First-principles data

Calculations on interstitial F in 4H-silicon carbide (4H, q = -1, without phonon-carrier scattering, isotropic average) with PBEsol (partly with r2SCAN force constants) + T-matrix and Boltzmann transport (remark: the same calculation in r2SCAN missed its lab check on dopants that give free carriers; the defect's scattering is probably a little low; from a small supercell, whose images affect the defect strongly) yield a lattice thermal conductivity at 300 K (1e17 defects/cm³) of 425 W/(m K), a lattice thermal conductivity at 300 K (1e18 defects/cm³) of 423 W/(m K), a lattice thermal conductivity at 300 K (1e19 defects/cm³) of 401 W/(m K), a lattice thermal conductivity at 300 K (1e20 defects/cm³) of 291 W/(m K) and a lattice thermal conductivity at 300 K (1e21 defects/cm³) of 130 W/(m K).